Calculated properties

TlGdTi2O6 in Pmn2_1, orthorhombic by r2SCAN meta-GGA -> volume per atom 12 Å³ per atom
Ca2Y6SbSe7 in Fm-3m, cubic by DFT (PBEsol) -> net magnetization 0.0 Bohr magnetons per atom
Ca2P in R-3m, rhombohedral by r2SCAN, for the best-conducting or the mean polarisation (remark: above a zero of ε1 at 0.72 eV that is too damped to count) -> energy of the lowest-lying plasmon mode for the most conducting or the mean polarization 10.73 eV
NiPdSi2 in Pmc21 by r2SCAN meta-GGA -> formation energy per atom -0.5 eV atom⁻¹
Ag2ZnO2 in P21/c by r2SCAN meta-GGA -> theoretical E_g 0.7 eV
Ge4Se3S in P-1 by r2SCAN+rVV10 -> shear modulus G 21 GPa, Young modulus 51 GPa
NdHf3S6 in C2/m, monoclinic by r2SCAN+rVV10 -> K_0 73 GPa
BaSiI in I4_1/a, tetragonal by r2SCAN meta-GGA -> theoretical E_g^dir 1.92 eV
Mg2AgB3 in R-3m by r2SCAN meta-GGA -> formation energy per atom -0.2 eV atom⁻¹
V2O5 in Cc, monoclinic by HSE06 hybrid DFT -> theoretical E_g 3.0 eV [lab value: V2O5 (Pmmn): band gap 2.3 eV]
CsVS2 in I-42d, tetragonal by r2SCAN meta-GGA -> maximum magnetic moment on an individual atom 1.71 μB, saturation magnetisation μ_0M_s 0.20 T, abs(P(E_F)) 100 %, magnetic energy difference ΔE = E_other − E_FM (lowest-energy other order) 31 meV per magnetic atom
CsBaSb(0001) surface in P6_3/mmc, hexagonal by r2SCAN meta-GGA -> E_vac − E_VBM 2.4 eV
orthorhombic BeSiN2 in Pna2_1, orthorhombic by r2SCAN+rVV10 -> theoretical E_g 5.8 eV
GdCuO2 in R-3m, rhombohedral by r2SCAN meta-GGA -> volume per atom 16 Å³ per atom
LaBN2 in P2_1, monoclinic by r2SCAN+rVV10 -> crystal density 5.68 g/cm3, E_compound − E_competing phases 48 meV/atom, atomisation energy per atom 6.60 eV atom⁻¹
CrFeB4(101) surface in Pmmn, orthorhombic by r2SCAN meta-GGA -> surface energy per unit area 2.6 J m-2
pyrite-type SnO2 in Pa-3 by r2SCAN meta-GGA -> crystal density 7.54 g/cm3, E_compound − E_competing phases 99 meV/atom, atomisation energy per atom 4.75 eV atom⁻¹ [lab value: SnO2 (cassiterite, P42/mnm): density 6.992 g/cm³ (299 K, X-ray diffraction); SnO2 (tetragonal, P42/mnm): cohesive energy 4.7372 eV per atom (0 K)]
ZnTaNbO6 in P2_12_12, orthorhombic by HSE06 hybrid DFT -> static k value 23
BaZnSnBi in I4/mmm, tetragonal by r2SCAN+rVV10 -> K_0 39 GPa
AlSnGeSb in R3m, rhombohedral, temperature: 300 by r2SCAN+rVV10 -> lattice thermal conductivity κ_L in the c direction at 300 K from the phonon BTE with the r2SCAN functional 21.14 W/(m K)
Ba2Y2O5 in C2/m, (100) surface by r2SCAN meta-GGA -> E_vac − E_VBM 3.5 eV
BaZrN2 in P4/nmm, temperature: 300, bands: hse06, carriers: electrons, doping: 19 by strained cells' stresses (r2SCAN) -> longitudinal elastic constant supplied to AMSET 164 GPa
Sc4TiN5 in I4/m, tetragonal, double counting: following, bands: r2scan, kelvin: 600, wavelength: 633 by r2SCAN+DMFT at 600 K with no U on the anions, paramagnetic, from the conductivity under 0.5 eV -> DMFT plasma energy from the partial conductivity sum rule with a cutoff of 0.5 eV 4.13 eV
NaLiGa2 in Cmcm, no spin by r2SCAN+rVV10 -> crystal density 3.96 g/cm3, atomisation energy per atom 2.36 eV atom⁻¹, Fermi-level density of states 0.19 per eV per atom